## cubic Mg3S4Zn (P-43m)
r²SCAN results
max. polar LO freq.: 423 cm^-1

## Cu3TaTe4 (P-43m)
r2SCAN and r2SCAN+rVV10 results
max. polar LO freq.: 228 cm^-1

## monoclinic Be2MgTe3 (Cc)
r2SCAN and r2SCAN+rVV10 results
max. polar LO freq.: 470 cm^-1

## defect chalcopyrite Ga2S4Zn (I-4)
r²SCAN results
max. polar LO freq.: 396 cm^-1

## monoclinic Ge3Mg2O8 (C2/m)
r²SCAN results
max. polar LO freq.: 782 cm^-1

## CaPdF4 (I4/mcm)
r²SCAN results
max. polar LO freq.: 567 cm^-1

## tetragonal SSe4Sr5 (I4/mmm)
r2SCAN and r2SCAN+rVV10 results
max. polar LO freq.: 259 cm^-1

## trigonal BaO6PdTe (P312)
r²SCAN results
max. polar LO freq.: 678 cm^-1

## triclinic Ni2O8P2Sr (P-1)
r2SCAN+U and HSE06 results
max. polar LO freq.: 1169 cm^-1

## triclinic CaNi2O12Sr3W2 (P1)
r2SCAN+U and HSE06 results
max. polar LO freq.: 843 cm^-1

## triclinic BaF3O2 (P-1)
r2SCAN+rVV10 and HSE06 results
max. polar LO freq.: 1672 cm^-1

## monoclinic AgBaInTe3 (P2_1/m)
r2SCAN and r2SCAN+rVV10 results
max. polar LO freq.: 187 cm^-1

## tetragonal Ag3Ga3Se8Si (P-4)
r2SCAN and r2SCAN+rVV10 results
max. polar LO freq.: 439 cm^-1

## monoclinic GePtSe4 (C2/m)
r2SCAN and r2SCAN+rVV10 results
max. polar LO freq.: 257 cm^-1

## SnGeOF2 (C2/m)
r2SCAN and r2SCAN+rVV10 results
max. polar LO freq.: 697 cm^-1

## monoclinic AgO8ScSe2 (C2/m)
r²SCAN results
max. polar LO freq.: 964 cm^-1

## monoclinic F6InKRb2
r²SCAN results
max. polar LO freq.: 489 cm^-1

## Zr2FePtBi2 (I-42d)
r²SCAN results
max. polar LO freq.: 268 cm^-1

## GeSe (R3m)
r²SCAN results
max. polar LO freq.: 211 cm^-1

## monoclinic BaLa2O14Te5 (C2/c)
r²SCAN results
max. polar LO freq.: 815 cm^-1

## Mg2NiNb2O8 (C2/c)
r2SCAN+U and HSE06 results
max. polar LO freq.: 868 cm^-1

## tetragonal AgGeInSe4 (I-4)
r2SCAN and r2SCAN+rVV10 results
max. polar LO freq.: 291 cm^-1

## rhombohedral In6O12Re (R-3)
r2SCAN and HSE06 results
max. polar LO freq.: 707 cm^-1

## Lu2Ge2O7 (C2/m)
r²SCAN results
max. polar LO freq.: 1029 cm^-1

## Rb2Ga2P2S9 (Pmn21)
r2SCAN and r2SCAN+rVV10 results
max. polar LO freq.: 659 cm^-1

## BaSrMn2O5 (P4/mmm)
r2SCAN+U and HSE06 results
max. polar LO freq.: 703 cm^-1

## PbCl2-type ThS2 (Pnma)
r²SCAN results
max. polar LO freq.: 343 cm^-1

## stannite CuInS4Zn2
r²SCAN results
max. polar LO freq.: 352 cm^-1

## tetragonal Mg4OSb2 (I4/mmm)
r²SCAN results
max. polar LO freq.: 429 cm^-1

## Zr2O(AsO4)2 (C2/m)
r²SCAN results
max. polar LO freq.: 1018 cm^-1

## Sr4AlRuO8 (Cmmm)
r2SCAN and HSE06 results
max. polar LO freq.: 755 cm^-1

## rhombohedral Ba4O6Pt (R-3c)
r²SCAN results
max. polar LO freq.: 522 cm^-1